{"compound": "NaLaO2", "space_group": "I41/amd", "system": "temperature: 300", "method": "r²SCAN+rVV10", "lattice thermal conductivity along [001] at room temperature obtained by solving the BTE with r2SCAN force constants [W m-1 K-1]": 4.69}
{"compound": "MgGe3Te4", "space_group": "Cm", "system": "temperature: 300", "method": "r²SCAN+rVV10", "lattice thermal conductivity along [001] at room temperature obtained by solving the BTE with r2SCAN force constants [W m-1 K-1]": 1.82}